Task: estimate the r2SCAN result for Ti$_{3}$MnN$_{4}$ (No. 221).
Answer: total magnetic moment per atom 0.44 μB per atom

Task: estimate the r2SCAN+rVV10 result for InMgF$_{3}$ (No. 148).
Answer: total magnetic moment per atom 0.00 μB per atom

Q: What does r2SCAN give for Mg$_{2}$SbH (No. 166)?
A: The calculated lowest direct bandgap is 2.62 eV.

Q: What does r2SCAN give for Na2V3O6 (Cm)?
A: The max. atomic moment is 1.31 μB, the μ$_{0M}$ is 0.47 T and the ferromagnetic stabilization energy relative to the lowest competing magnetic order is 0.0 meV per magnetic atom.